formula & symmetry & case & theory & remark & result \\
\hline
H atom transfer from adsorbed CH2OH to the Al-terminated θ-CuAl2(001) surface, leaving HCHO* & - & - & RPBE//rev-vdW-DF2 & not checked against measurements & ΔrE for separately adsorbed species -0.92 eV \\
gas-phase dissociative ionization e⁻ + MoO2Cl(NMe2) → MoO2Cl⁺ + NMe2 + 2 e⁻ & - & - & PBE0-D3(BJ)//ωB97X-D3(BJ) & not checked against measurements & reaction threshold energy from thermochemistry at 0 K 12.96 eV \\
LiC6 & P6/mmm, no. 191 & - & PBEsol + Boltzmann transport & the same calculation in r2SCAN missed its lab check & electrical resistivity due to phonon scattering at 295 K, current along a 2.46 μΩ·cm; electrical resistivity due to phonon scattering at 295 K, current along c 18.5 μΩ·cm; ρph,avg at 295 K (average over directions) 3.47 μΩ·cm \\
N-covered Ge(100) at 12.5 N atoms/nm², starting from the clean p(2×2) buckled-dimer surface & - & 1.28 nm² slab cell & r2SCAN+rVV10 & a rebuilt layer, which a real surface needn't reach; from a provisional projection & mean N-Ge ICOHP for added N bonded to 3 Ge -6.81 eV; average N–Ge ICOBI of added N atoms coordinated to 3 Ge 0.86 \\
Al0.25Ga0.75N grown pseudomorphically on GaN(0001) & - & Ga atom (bonded to 4 N at 1.95 to 1.96 Å; 6.2 Å into the GaN from the interface at the Ga face (0001) of GaN) in a stack & PBEsol ΔSCF on HSE06 geometries & atoms' shifts narrowly missed their lab check; one small model of the interface; the alloy is an ordered stand-in & Ga 2p binding energy shift relative to the average inside the GaN layer 0.00 eV; initial-state Ga 2p binding-energy shift with respect to the average line position in the GaN interior 0.00 eV; final-state (relaxation) component of the Ga 2p chemical shift referenced to the mean peak position inside the GaN 0.00 eV \\
zinc-blende aluminum monophosphide & F-43m, no. 216 & In on the Al site, neutral, defect concentration 1 × 10²⁰ cm⁻³ & r2SCAN + T-matrix and Boltzmann transport & this method missed its lab check & reduction in lattice thermal conductivity at 300 K 55 %; 300 K thermal resistivity rise due to defects 12 m K/kW \\
gallium mononitride & - & Ta on the Ga site, net spin moment: 0 μB for charge +2, 1 μB for charge +1 & DFT-HSE06 & - & ε(2+/1+) − Ev 2.96 eV; Ec − ε(2+/1+) 0.25 eV \\
magnesium monoxide & - & In in an interstitial position, at the energy minimum of the migration path & DFT-PBEsol & a rival form or path lies close; not checked against measurements & defect relaxation volume in charge state +1 at EF = E_VBM 38.7 Å³; V_rel (q = +1, EF = CBM) 48.4 Å³ \\
layered hexagonal (held flat) ZnO with Be on 50% of the cation sites & - & stress-free, one quasi-random Zn24Be24O48 cell & r2SCAN+rVV10 & not checked against measurements & relative energy (wurtzite phase = 0) 223.3 meV per formula unit \\
NH3 on the (111) face of fluorinated bixbyite Y2O3 with 3.1 bridging F/nm² & - & molecular adsorption, coverage 0.52 nm⁻² & r2SCAN+rVV10 & - & Bader charge on the adsorbate (net, positive for electron loss) 0.03 e; adsorption-induced vacuum level shift -0.24 eV \\
aqueous-phase scission of the Si-O linkage by F⁻ in the Si(CH3)2(OH)-OSiH3 cluster representing a low-κ organosilicate dielectric & - & 3 extra explicit H2O, [etchant] = 1 M, associative pathway & ωB97M-V/SMD//B3LYP-D4 & this method missed its lab check; the change with temperature is unreliable & effective activation Gibbs energy at 80 °C (maximum rise above the lowest preceding minimum, reactants included) 89.3 kJ mol⁻¹; log10 of the Eyring rate constant per bond (s⁻¹) at 80 °C and 1 M etchant -0.3 \\
the aqueous cleavage of the Ti-N bond of Ti(OH)3-NH2 (a cluster model of the oxidised surface of a nitride of Ti) by H3PO4 & - & 3 further explicit waters, etchant at 1 mol/L, a path on which the metal first binds the new group & ωB97M-V/SMD//B3LYP-D4 & this method missed its lab check; includes the metal's uptake of water; the metal may hold too few waters & ΔGPC relative to isolated reactants (T = 25 °C) -51.6 kJ mol⁻¹ \\
amorphous InGaZnO_x (In/Ga/Zn molar ratio 2/2/1) & - & O atom (bonded to 1 In, 1 Ga and 2 Zn; to 1 Ga and 2 Zn without the defect; 3.88 Å from the defect) at interstitial H (charge -1; as H on metal; nearest metals Zn at 1.6 Å, In at 1.9 Å, In at 3.0 Å, Zn at 3.3 Å and Zn at 3.3 Å) & HSE06 on r2SCAN geometries & such values missed their lab check; a learned potential made the glass; usually not the lowest form at this charge; includes a lasting rearrangement of the glass & oxygen-17 quadrupolar coupling C_Q -2.86 MHz \\
amorphous InGaZnO_x (In/Ga/Zn molar ratio 2/3/1) & - & metal with the most spin at an O vacancy (charge +1) & DFT-r2SCAN & not checked against measurements; a learned potential made the glass; this method's Ga and In couplings were 30 to 70% too small in two measured radicals; the isotropic part lacks core polarization; such forms are almost never the stable ones; some sites may ionize in a larger cell & isotropic ¹¹⁵In hyperfine coupling (mean over 9 sites where that is In) 4418 MHz; ¹¹⁵In isotropic hyperfine parameter a_iso (lower end of the range over 9 sites where that metal is In) 2129 MHz; A_iso(¹¹⁵In) (max. of 9 sites where that metal is In) 6663 MHz; scatter (1σ) of the isotropic ¹¹⁵In hyperfine coupling (over 9 sites where that is In) 1731 MHz; isotropic ⁶⁹Ga hyperfine coupling (mean over 16 sites where that is Ga) 1897 MHz; isotropic ⁶⁹Ga hyperfine coupling (lowest of 16 sites where that is Ga) 820 MHz \\
perovskite CaTiO3:Nb,N (1 Nb_Ti + 1 N_O per 8 f.u.) & - & stress-free P1 cell, most stable ordering found, pseudocubic frame with a ≤ b ≤ c & DFT (LDA) & not checked against measurements & length of lattice vector a 3.770 angstrom; lattice parameter b 3.783 angstrom; lattice parameter c 3.802 angstrom; formula-unit volume 54.21 Å³; average cation–anion–cation bond angle between linked octahedra 152.4 deg; max. cell-angle deviation from 90° 1.3 deg \\
perovskite polymorph of KNbO3 & - & biaxially strained (001) film, ε = -3%, space group P4mm, pseudo-cubic frame with a ≤ b & DFT-PBEsol & not checked against measurements & length of lattice vector a 3.885 angstrom; lattice parameter b 3.885 angstrom; lattice parameter c 4.198 angstrom; formula-unit volume 63.35 Å³; average cation–anion–cation bond angle between linked octahedra 170.2 deg \\
SiN:H (amorphous, H content 20 at.%, model Si44N62H26) & - & reaction Si-H + HBr → Si-Br + H2 of one molecule with one Si-H bond, one representative 1.48 Å bond, attacked Si coordinated by 2 H and 2 N, leaving H by 1 Si & PBE0-D3(BJ) on r2SCAN+rVV10 geometries & the same calculation in r2SCAN+rVV10 missed its lab check on reaction energies; the glass is a bond-switching model & reaction energy (relative to the gas-phase molecule and pristine glass, by-product in the gas phase, negative if exothermic) -0.32 eV \\
free pair of neutral phosphorus and tantalum atoms & - & lowest-lying state found, unrestricted orbitals & scalar-relativistic r2SCAN & - & expectation value of S² at a separation of 2 Å 0.86 \\
amorphous HfO2 with 6.7 OH per nm² & - & 2,2,6,6-tetramethyl-3,5-heptanedione (enol) adsorbed, 2.39 nm² cell & transition-state theory on rev-vdW-DF2//r2SCAN+rVV10 & not checked against measurements; one patch of a glass that a learned potential made & kB T² d ln k_des/dT for molecular desorption at 250 °C 1.28 eV; log10[k_des,mol (s⁻¹)] at 150 °C 3.7; log10[k_des,mol (s⁻¹)] at 250 °C 6.6; log10[k_des,mol (s⁻¹)] at 350 °C 8.6; log10[k_des,mol (s⁻¹)] at 450 °C 10.0 \\
zinc monoxide & - & Na–vacancy defect pair (Na_Zn–Vac_O), charge +1, atom: Zn with 3 O at 1.88 to 1.89 Å, 2.5 Å from the defect & HSE06 ΔSCF on r2SCAN geometries & such values missed their lab check, which had only other elements & Zn 2p core-electron binding energy shift (ΔCEBE) relative to the pristine lattice 1.53 eV \\
cleavage of the Si-N bond in Si(OH)3-NH2 (Si3N4 cluster model) by aqueous HF in the presence of HCl & - & associative mechanism, 3 additional explicit waters, preformed etchant complex at 1 mol/L & PBE0-D3(BJ)/SMD//B3LYP-D4 & this method missed its lab check; ωB97M-V's Si-N barriers are far below those from measured etch rates & Gibbs energy of activation at 25 °C taken as the largest increase from the reactants or any preceding minimum on or off the reaction path 20.1 kJ mol⁻¹; decadic logarithm of the Eyring–Polanyi rate per bond in s⁻¹ at 25 °C with the pre-formed etchant complex at 1 mol dm⁻³ 9.3 \\
amorphous In-Ga-Zn oxide (In:Ga:Zn = 2:1:1) & - & In atom (neighbours O at 2.09, 2.10, 2.15, 2.16, 2.19 and 2.58 Å; nearest metal Zn at 3.03 Å), defect-free, quenched sample 7 & HSE06 ΔSCF on r2SCAN geometries & not checked against measurements; a learned potential made the glass & In 3d XPS binding energy shift vs. the mean over In atoms in the defect-free film -0.32 eV \\
(N2)_i in a-InGaO (In:Ga = 1:5) & - & EF = E_CBM, with respect to N2(g), site bordering a void, geometry at charge 0: N2 molecule, both N atoms without metal bonds & DFT-r2SCAN & a learned potential made the glass; not checked against measurements; without dispersion; one site in one model & E_f (q = 0) 1.54 eV \\
hydroxylated monoclinic ZrO2(-111), with 4.5 bridging OH per nm² & - & bis(ethylcyclopentadienyl)ruthenium adsorbed, 1.33 nm² cell, gas at 10 Pa & transition-state theory on r2SCAN+rVV10 & not checked against measurements & common logarithm of the fraction of sites occupied by the intact molecule at equilibrium at 250 °C, disregarding reactions -4.2 \\
an adlayer of atomic N on Si/Ti-terminated C54-TiSi2(131) (axes a < b < c) & - & 1.11 nm² cell & r2SCAN+rVV10//rev-vdW-DF2 & not checked against measurements; the surface itself rearranges; lies above a mixture of thinner and denser layers in rev-vdW-DF2 & mean reaction energy per adsorbate for forming the adlayer from N2(g), at 7.2 nm⁻² -1.33 eV; mean reaction energy per adsorbate for forming the adlayer from N2(g), at 9.0 nm⁻² -1.27 eV; mean reaction energy per adsorbate for forming the adlayer from N2(g), at 10.9 nm⁻² -1.34 eV; mean reaction energy per adsorbate for forming the adlayer from N2(g), at 12.7 nm⁻² -1.32 eV; mean reaction energy per adsorbate for forming the adlayer from N2(g), at 14.5 nm⁻² -1.29 eV \\
pristine surface of amorphous InGaZnO4 & - & surface Ga atom (bonded to 3 O, and to O of the adsorbate; 2.0 Å below the adsorbate-free surface's top heavy atom) beside reacted MoO2Cl2 (split into ClMoO2 (on Ga and O) and Cl (on Zn)), 0.86 nm⁻² coverage & r2SCAN ΔSCF on r2SCAN+rVV10 geometries & its lab check passed, but had no case like this; one small patch, and a learned potential made the glass; its calibration, in a metal, may not carry over; other products may be lower & Ga 2p3/2 core ionization energy (relative to the vacuum level of the surface with no adsorbate, calibrated using one experimental peak) 1123.65 eV \\
bare Ru(0001) & - & reaction Ru(EtCp)2 → C14H17Ru* + H* (by C-H scission; Ru(EtCp)2 = bis(ethylcyclopentadienyl)ruthenium) at a full inhibitor layer of aniline (bound by aniline → C6H6N* + ½ H2; 1.9 per nm²), less one molecule per cell,, 1.57 nm² cell & optB88-vdW//r2SCAN+rVV10 & not checked against measurements & apparent barrier (transition state vs. separated reactants) -1.11 eV; Ea from the adsorbed state 0.53 eV; ETS(inhibited) − ETS(uninhibited), each at its best site 0.57 eV; ΔE, separated reactants → adsorbed products -1.83 eV \\
free pair of neutral silicon and silver atoms & - & lowest-energy state found, with respect to the isolated atoms & scalar-relativistic r2SCAN & not checked against measurements & interatomic potential energy U(r) at r = 0.5 Å 1226.9 eV; interatomic potential energy U(r) at r = 0.6 Å 703.2 eV; interatomic potential energy U(r) at r = 0.7 Å 430.3 eV; interatomic potential energy U(r) at r = 0.8 Å 271.9 eV; interatomic potential energy U(r) at r = 0.9 Å 166.5 eV; interatomic potential energy U(r) at r = 1 Å 101.5 eV \\
AlN(10-10) surface with each top-layer Al capped by one OH and each top-layer N by one H & - & band of the Al-O stretch of OH bonded to Al (one mode per cell), 0.9 nm² per periodic cell & rev-vdW-DF2 & - & harmonic vibrational wavenumber ν̃ 777 1/cm \\
bare W(110) & - & reaction MoCl5 → MoCl4* + Cl* at a full inhibitor layer of butyltrihydroxysilane (bound by Si(nBu)(OH)3 → SiC4H11O3* + ½ H2; 5.4 per nm²), 1.48 nm² cell, gas at 10 Pa & transition-state theory on r2SCAN+rVV10 & not checked against measurements; each molecule is taken to wait as the bound ion; from a constrained structure, not a true saddle; the adsorbed precursor is ionized, so this holds only at about one per cell; the inhibitors move aside, over an unknown barrier; with estimated vibrations & log10 of the prefactor of the reaction from the adsorbed state in s⁻¹ at 400 °C 11.4; common logarithm of the forward reaction rate coefficient (per second, from the adsorbed state) at 400 °C -28.8 \\
O-loss channel forming HfBr2⁻ in DEA to gaseous HfOBr2 & - & - & CCSD(T)//ωB97X-D3(BJ) & not checked against measurements & reaction threshold energy from thermochemistry at 0 K 5.89 eV \\
Si-Si cleavage reaction between F⁻(aq) and the Si(OH)3-SiH3 cluster model of silicon & - & 1 further explicit water, etchant at 1 mol/L, associative path & r2SCAN-D4/SMD//B3LYP-D4 & this method missed its lab check; the change with temperature is unreliable; with so few waters the separated reactants lie too high, so the etchant seems too reactive & log10 of the Eyring rate constant per bond (s⁻¹) at 80 °C and 1 M etchant 9.3 \\